| Formula | Space group | Case | Theory | Remark | Result |
|---|---|---|---|---|---|
| ditantalum nitride | P-31m, No. 162 | C_i, C on the N site with the host atom pushed off it, p(CH4) = p(H2) = 1 bar, assuming no compound formation | PBEsol on rescaled r²SCAN geometries | not checked against measurements; the lowest interstitial has a host atom off its site, which may take a high barrier to reach; in the undisturbed crystal it would dissolve less, bind to vacancies more strongly and perhaps move faster; beyond the dilute limit, so only a formal value | base-10 logarithm of the solid solubility of carbon at 400 °C in atoms per matrix atom 0.7; base-10 logarithm of the solid solubility of carbon at 800 °C in atoms per matrix atom 2.6 |
| NbSi2 | P6222 | interstitial C, under 1 bar each of CH4 and H2, if no compound forms | RPBE on rescaled r²SCAN geometries | not checked against measurements | base-10 logarithm of the solid solubility of carbon at 100 °C in atoms per matrix atom -46.7; base-10 logarithm of the solid solubility of carbon at 400 °C in atoms per matrix atom -23.7; base-10 logarithm of the solid solubility of carbon at 800 °C in atoms per matrix atom -12.7 |